Calculated properties

Compound & System & Theory & Remark & Result \\
\hline
amorphous In-Ga-Zn oxide (In:Ga:Zn = 2:1:2) & O atom (bonded to 4 In at 2.12 to 2.25 Å), defect-free, quenched sample 1 & r²SCAN & such values missed their lab check; a learned potential made the glass & ¹⁷O C_Q 1.22 MHz; quadrupolar asymmetry 0.81 \\
non-crystalline In-Ga oxide of metal composition In:Ga = 1:1 & O atom (bonded to 1 In and 3 Ga; 2.99 Å from the defect) at interstitial H (charge +1; as a hydroxyl; nearest metals Ga at 2.4 Å, In at 2.6 Å, In at 2.6 Å, In at 2.9 Å and In at 3.2 Å) & HSE06 on r2SCAN geometries & such values missed their lab check; a learned potential made the glass & ¹⁷O C_Q -2.24 MHz \\
non-crystalline In-Ga oxide of metal composition In:Ga = 2:1 & O atom (bonded to 3 In; 3.01 Å from the defect) at an O vacancy holding one H (charge -1; as H on metal; the missing O was bonded to 3 In and 1 Ga; nearest metals In at 1.7 Å, Ga at 2.2 Å, In at 2.2 Å, Ga at 2.5 Å and Ga at 3.5 Å) & LAK on r2SCAN geometries & such values missed their lab check; a learned potential made the glass; metals trap two of the electrons, and in HSE06 such forms are almost never as stable as charge +1 & ¹⁷O C_Q 3.29 MHz \\
amorphous mixed oxide of indium, gallium and zinc in the atomic proportions 1:3:2 & O atom (bonded to 1 In, 1 Ga and 2 Zn at 1.87 to 2.54 Å), defect-free, melt-quenched sample 4 & HSE06 on r2SCAN geometries & such values missed their lab check; a learned potential made the glass & ¹⁷O C_Q -4.17 MHz \\